DFT results

## Rh₃In₂Sb (Cmcm), 121Sb Mössbauer effect
r²SCAN results
δ(Sb) relative to InSb: 1.65 mm/s
quadrupole coupling eQV_zz at the Sb site: 3.49 mm/s
zz component of the Sb electric-field-gradient tensor in its principal axis system: -7.97 ×10²¹ V/m²
quadrupole asymmetry parameter for antimony: 0.28

## SrPtZn₂ (Pnma)
r²SCAN results
DOS at the Fermi level (SOC included): 0.32 per eV per atom

## TaPdAu (Imm2)
r²SCAN results
ΔH_f: -0.3 eV atom⁻¹

## AlCr2Se4 (Fd-3m)
r²SCAN results
zz component of the Al electric-field-gradient tensor in its principal axis system: 0.00 ×10²¹ V/m²
zz component of the Cr electric-field-gradient tensor in its principal axis system: -0.23 ×10²¹ V/m²
quadrupole asymmetry parameter for chromium: 0.00
Cr NQCC (absolute value): 0.821 MHz
highest nuclear quadrupole resonance frequency of chromium: 0.411 MHz
zz component of the Se electric-field-gradient tensor in its principal axis system: 13.2 ×10²¹ V/m²

## Ca₂Ag₂In (P4/mbm)
r²SCAN results
Ag 4d orbital occupancy per atom: 9.9
E_F-referenced center of mass of the occupied Ag 4d partial DOS: -5.18 eV
In 5s orbital occupancy per atom: 1.6
E_F-referenced center of mass of the occupied In 5s partial DOS: -5.22 eV
In 5p orbital occupancy per atom: 3.0
E_F-referenced center of mass of the occupied In 5p partial DOS: -1.66 eV

## TiNiPdPt (I4̄m2)
r²SCAN results
optical absorption per unit volume of a small spherical particle in water between 400 and 700 nm: 6.6 μm²/μm³
optical absorption per unit volume of a small spherical particle in water between 700 and 1350 nm: 3.4 μm²/μm³

## Y6NiS4 (Cmcm)
r²SCAN results
saturation magnetisation μ_0M_s: 0.026 T
spin polarization at the Fermi level: 3 %

## La₃RuGe (Pm), 99Ru Mössbauer effect
r²SCAN results
site-averaged isomer shift δ_IS (rel. to Ru metal): -0.06 mm/s

## C₂₀H₂₃N₃O₇ (P1)
r2SCAN+rVV10 results
m_h* at 6° from [110]: 8.5 m_0
m_h* at 3° from [11̄0]: 15 m_0

## TlCoCrF₆ (Cm)
HSE06 results
calculated E_gap: 3.8 eV

## copper(III) oxide (Cu₂O₃) (Ia3̄)
r²SCAN results
ρ_calc: 5.96 g/cm3

## C₁₀H₆I₂ (Cc)
r2SCAN+rVV10 shifted to the HSE06 gap results
refractive index (589 nm, 31° from c): 2.15
refractive index n along [010] at λ = 589 nm: 2.29
n(589 nm) at 24° from the a axis: 2.73